Calculated properties

β-silicon nitride, Fe interstitial, charge state 0, 2 unpaired spins, defect concentration 1e20 cm⁻³; HSE06 (partly with r2SCAN force constants) + T-matrix and Boltzmann transport (remark: the same calculation in r2SCAN missed its lab check; leaves out scattering by the defect's spin or reorientation; may not be converged in the phonon mesh; this method makes the pure crystal's conductivity far too high); phonon thermal conductivity normal to the c-axis at 300 K 86.2 W/mK; c-axis lattice thermal conductivity κ_L at 300 K 191 W/mK
amorphous oxide of Ga and Zn in the atomic ratio 5:1, Ga atom (bonded to 4 O at 1.82 to 1.92 Å), defect-free quenched configuration #5; HSE06 on r2SCAN geometries (remark: such values missed their lab check; a learned potential made the glass); nuclear quadrupole coupling constant C_Q of ⁷¹Ga 19.7 MHz
bare α-Al2O3(1-102), surface Al atom (bonded to 5 O, and to Cl of the adsorbate; 0.1 Å below the adsorbate-free surface's top heavy atom) beside reacted HCl (split into Cl (on Al) and H (on O)), coverage 0.82 per nm²; PBEsol ΔSCF on r2SCAN+rVV10 geometries (remark: its lab check passed, but had no case like this; its calibration, in a metal, may not carry over; other products may be lower); E_B(Al 2p3/2) (adsorbate-free surface E_vac = 0, calibrated to one experimental line) 79.03 eV
ZB indium phosphide, In-site Si paired with P-site O, charge +2, Cs symmetry, local vibrational mode: the 2nd highest of 7 found about its light atoms, an asymmetric P-Si-P stretch; RPBE at r2SCAN's lattice (remark: the defect has a further local mode, which wasn't calculated); harmonic frequency calculated in the 64-atom host supercell with one k-point 419 cm-1
CHCHCHCHCHCH adsorbed on the Ir (100) facet; optB88-vdW//rev-vdW-DF2 (remark: the same calculation in rev-vdW-DF2 missed its lab check); formation energy with CH4(g) and H2(g) as reference states 3.69 eV
m-hafnium oxide, Hf-site Si paired with Hf-site Si, total magnetic moment 0 μB for q = -2 and 1 μB for q = -3, metastable configuration at q = -2; DD-r2SCAN (remark: a lower electronic state was found; one charge is never the lowest (negative U); the pair isn't bound at some charges; one vibration describes it poorly; from an extrapolated curve; such values missed their lab check); HR factor, q = -3, starting at the q = -2 geometry 89
Cl-doped γ-InSe (space group R3m), 3.12% Cl on the Se sublattice, 5.3×10²⁰ cm⁻³, bulk layered crystal, neutral periodic doping, site neighboring 3 In on the upper (+z) half of its layer, lattice not relaxed after doping (undoped r2SCAN+rVV10), without SOC; TASK on r2SCAN+rVV10 geometries (remark: not checked against measurements; the sampled k-points may miss some valleys); Fermi level referenced to the CBM in the charged, jellium-compensated undoped cell with as many conduction electrons 0.687 eV
amorphous oxide of In and Zn in the atomic ratio 1:1, O atom (neighbours Zn at 1.91 Å (which has 4 O), In at 2.12 Å (5 O), In at 2.13 Å (6 O), In at 2.52 Å (4 O); 3.52 Å from the defect) at an O vacancy holding one H (charge -1; as H on metal; the missing O was bonded to 3 In; nearest metals In at 2.1 Å, In at 2.2 Å, In at 2.3 Å, Zn at 3.1 Å and Zn at 3.2 Å); HSE06 ΔSCF on r2SCAN geometries (remark: not checked against measurements; a learned potential made the glass; it may ionize in a larger cell; metals trap two of the electrons, and in HSE06 such forms are almost never as stable as charge +1; without the cell's charged background, about 0.2 eV higher per unit of positive charge); O 1s XPS binding energy shift vs. the mean over O atoms in the defect-free film -0.37 eV
the reaction SiH3CH3* → CH3* + SiH3* on Si-terminated NbSi2(10-12) precovered with 16.3 F per nm², 1.53 nm² cell; RPBE//rev-vdW-DF2 (remark: the layer has a lower arrangement that the search missed; the surface itself rearranges; the layer rearranges into a higher form than its reference, and a lower one may exist; may include a further rebuilding of the surface; a lower path, on which other bonds change too, may exist; the clean surface was searched harder than the layer; it binds differently on the clean surface); ΔE_TS relative to the clean surface (gas-phase reference for both) 4.02 eV
clean Ag(100) surface after uptake of 18.1 O atoms/nm², simulation cell with a 1.33 nm² cross-section parallel to the surface; RPBE//r2SCAN+rVV10 (remark: a rebuilt layer, which a real surface needn't reach; r2SCAN+rVV10 missed its lab check on level shifts; the slab may be too thin); surface work function 5.24 eV; work function change relative to the unmodified surface 1.20 eV
vapor-phase ligand metathesis of Sn(CH3)4 with BH3 giving SnH(CH3)3 and BH2CH3; transition-state theory with Eckart tunneling on ωB97M-V//ωB97X-D3(BJ) (remark: not checked against measurements); log10 of the bimolecular rate constant in cm³/(molecule·s) at 100 °C (high-pressure limit) -15.6; log10 of the bimolecular rate constant in cm³/(molecule·s) at 200 °C (high-pressure limit) -14.9; log10 of the bimolecular rate constant in cm³/(molecule·s) at 300 °C (high-pressure limit) -14.5; log10 of the bimolecular rate constant in cm³/(molecule·s) at 400 °C (high-pressure limit) -14.1
zircon-type ZrSiO4, H interstitial paired with Zr-site La, charge -1, spin 1/2, about C1 symmetry, nucleus: O with 1 Si at 1.61 Å and 2 Zr at 2.18 to 2.21 Å, 2.21 Å from the atom with the most spin; HSE06 hybrid DFT (remark: this charge is never the stable one); p contribution to the site's PAW-sphere spin magnetisation 0.004 electrons
bare (0001)-oriented cobalt surface, Cl atom (in BCl2; bonded to B, and to Co of the surface; one of 2 alike) of the adsorbed product of the step BCl3 → BCl2* + Cl*, at a coverage of 1.19/nm²; PBEsol ΔSCF on r2SCAN+rVV10 geometries (remark: not checked against measurements; the product may have lower forms); ΔBE(Cl 2p3/2) vs. Cl bonded to B in BCl3(g) (adsorbate-free surface work function Φ added) -2.65 eV
reaction RuCp2* → Ru(cyclo[CCHCHCHCH])(Cp)* + H* on Al-terminated RuAl(100) precovered with 2.5 (Cp) per nm², 1.61 nm² of surface per periodic cell; rev-vdW-DF2 (remark: the saddle has no imaginary mode on a rigid slab; the barrier may be too low, as DFT didn't follow the whole path; DFT didn't follow the whole path); length of the breaking C-H bond in the transition state 2.16 Å; net atomic Bader charges summed over the adsorbate in the transition state -0.28 e; ΔE_ZPE‡ for the forward reaction -0.15 eV
CH3CH2I* dissociating to CH2CH2I* + H* on Rh(111) at 2.5 Me-amd/nm², 1.57 nm² cell, Me-amd: N,N'-dimethylacetamidinate; RPBE//rev-vdW-DF2 (remark: a reactant or product has no intact minimum); transition-state energy relative to the gas-phase reactant 1.51 eV
wurtzite zinc oxide (P63mc), C interstitial, charge state +1, 1 unpaired electron, free-carrier scattering neglected, defect concentration 1 × 10²⁰ cm⁻³, T = 300 K, RTA; r2SCAN + T-matrix and Boltzmann transport (remark: this method missed its lab check on dopants that give free carriers; the defect's scattering is probably a little low; leaves out scattering by the defect's spin or reorientation; rough, as an atom is too loosely held to be harmonic); frequency below which phonons contribute 50% of κ_L 1.8 THz; cutoff phonon mean free path for 50% accumulation of κ_lat 100 nm
diamond cubic silicon, Cr interstitial paired with Zn on a lattice site, charge 0, spin 2, about Cs symmetry, nucleus: Si with 4 Si at 2.33 to 2.36 Å, 4.86 Å from the atom with the most spin, mean of 2 alike; r2SCAN on HSE06 geometries (remark: the isotropic part lacks core polarization); ²⁹Si a_iso -7.64 MHz; anisotropic part b of the silicon-29 hyperfine interaction (where A∥ = a + 2b) -0.29 MHz
bare α-quartz SiO2(0001) with a siloxane-bridged termination, one impact of a neutral 25 eV Kr atom, incident along the normal, aimed at a point 0.1 Å from the highest Si atom, on a line that passes 1.57 Å from O at the top and 1.51 Å from O 0.1 Å below the top, slab at 0 K, depths below the host's highest atom, negative above it; r2SCAN molecular dynamics (remark: one trajectory, not a mean); net potential-energy increase ΔE_p after 1.3 fs -0.03 eV; net potential-energy increase ΔE_p after 9.8 fs 0.14 eV; net potential-energy increase ΔE_p after 18.4 fs 1.56 eV; net potential-energy increase ΔE_p after 29.1 fs 8.59 eV; net potential-energy increase ΔE_p after 35 fs 13.18 eV; net potential-energy increase ΔE_p after 64.9 fs 12.40 eV
bare (111)-oriented palladium surface, reacted trisilylamine (split into H6NSi3 (on Pd) and 3 × H (on Pd)), at a coverage of 0.95/nm²; r2SCAN on r2SCAN+rVV10 geometries (remark: other products may be lower); surface work function in the presence of the adsorbate 4.87 eV
bare (0001)-oriented ruthenium surface, O atom (bonded to C and Si, and to Ru of the surface; one of 2 alike) of intact adsorbed (3-aminopropyl)triethoxysilane, at a coverage of 0.63/nm²; r2SCAN+rVV10; O-C bond distance 1.46 Å; O-Si bond distance 1.65 Å; d(O–Ru_surf) 2.32 Å; z coordinate relative to the highest non-hydrogen atom of the slab without adsorbate 2.4 Å
polar orthorhombic (Pca21) HfO2 with Y on 6.25% of the cation sites and Ta on 6.25% of the cation sites, (001) film at +2% biaxial strain, one quasi-random Hf28Y2Ta2O64 cell, uniform polarization reversal with the polar and spacer layers swapping roles; r2SCAN meta-GGA (remark: not checked against measurements); ferroelectric switching energy barrier 5.6 meV per formula unit; energy of the polarization-reversed state with respect to the starting state, for a fixed dopant arrangement -2.2 meV per formula unit; spontaneous polarisation along c, taken as half the switched charge 42.6 μC cm⁻²
CH3CH(CH3)NCCH3 adspecies on the Al termination of Ni2Al3(10-11); rev-vdW-DF2; sum of net atomic Bader charges over the adsorbate -2.24 e; Δφ on adsorption at 1.21 nm² per adsorbate -0.41 eV; highest-frequency harmonic mode of the adsorbate 3010 cm-1
cobalt disilicide (Fm-3m), Co-site Pd; r2SCAN meta-GGA; q_Bader(Pd) -1.46 e; Pd magnetic moment 0 μB; shortest Pd-Si interatomic distance 2.45 Å
gas-phase silylation MoCp2Cl2 + SiH4 → Mo(SiH3)Cp2Cl + HCl; ωB97M-V on a saddle from the learned potential OrbMol-v2 (remark: not checked against measurements; DFT didn't confirm this saddle); electronic energy change from the separated reactants to the transition structure on the singlet potential energy surface 144.2 kJ/mol